First-principles data

formula  symmetry  system  method  principal component of A(¹⁷O) with the smallest absolute value [MHz]  ¹⁷O principal hyperfine coupling constant (middle by magnitude) [MHz]  principal component of A(¹⁷O) with the largest absolute value [MHz]  core-polarization contribution to the ¹⁷O isotropic hyperfine coupling constant [MHz]
monoclinic hafnium dioxide  P21/c  Nb_Hf–F_i pair, charge +1, spin 1/2, about C1 symmetry, nucleus: O with 3 Hf at 2.06 to 2.15 Å and 1 O at 2.23 Å, 2.23 Å from the atom with the most spin  DFT-HSE06  -18.3  -19.2  -114  26.8